* Zn on Sn's site beside a vacancy of S in free-standing monolayer 1T-SnS2: rev-vdW-DF2 (remark: not checked against measurements) binding energy of the complex (neutral defects, energy cost of separating the pair) 1.68 eV
* adjacent Nb-on-Mo and F-on-S substitution pair in suspended monolayer 2H-MoS2: HSE (remark: not checked against measurements) binding energy of the complex (neutral defects, energy cost of separating the pair) 1.74 eV
* pair of neighbouring P_Se substitutional defects in the same plane of a free-standing 2H-WSe2 monolayer: r²SCAN+rVV10 (remark: not checked against measurements) binding energy of the complex (neutral defects, energy cost of separating the pair) 0.08 eV
* Te substituting for S beside an empty S site in the other S sublayer of an unsupported 2H-WS2 monolayer: rev-vdW-DF2 (remark: not checked against measurements) binding energy of the complex (neutral defects, energy cost of separating the pair) -0.10 eV
* Hf on Mo's site beside an adatom of H in free-standing monolayer 2H-MoTe2: HSE (remark: the same atoms are lower as another defect; not checked against measurements) binding energy of the complex (neutral defects, energy cost of separating the pair) 1.13 eV